Calculated properties

We ran r2SCAN+rVV10 on AuPb₄Rb₃ (space group P-4m2, tetragonal) and found that its computed E_gap is 0.00 eV.

We ran derived from perturbation theory for the dielectric response (r2SCAN) on Mo₃O₉·H₂O (space group Cm, monoclinic) and found that its maximum principal refractive index n_max is 2.38 and its largest principal component of the Born dynamical charge on molybdenum is 10.55 e.

We ran G0W0 from r2SCAN on HfSeS2 (space group Pm) (start: r²SCAN) and found that its minimum direct band gap Eg (G0W0 on r2SCAN) is 1.74 eV and its minimum direct gap minus fundamental gap from G0W0 on top of r2SCAN is 0.28 eV.

We ran hybrid DFT (HSE06) on RbInW2O8 (space group P-3m1) and found that its computed E_gap is 6.33 eV.

When HfO₆TaY (space group C2/c, monoclinic) is calculated with an optimally tuned hybrid (PBE-based, with a spin-orbit correction), the computed difference between the minimum direct gap and the fundamental gap with the optimally tuned hybrid functional is 0.00 eV.

We ran DFT (r2SCAN) on Ga₂InLuO₆ (space group P-1, triclinic) and found that its D_calc is 6.89 g cm⁻³, its energy above the convex hull of competing phases is 41 meV per atom and its crystal binding energy relative to isolated atoms is 5.40 eV atom⁻¹.

When KTl2 (space group Imma) is calculated with anisotropic Eliashberg theory in PBEsol, the Tc (aniso. Eliashberg) is 2.9 K.

When LaNi₄Th₄ (space group Immm, orthorhombic) (temperature: 300) is calculated with PET-OMat, anharmonic (SCPH), static frequency at 300 K, on a structure that the potential relaxed and DFT didn't, the static frequency of the lowest Γ-point optical phonon at 300 K from SCPH with a machine-learned potential is 32 cm-1.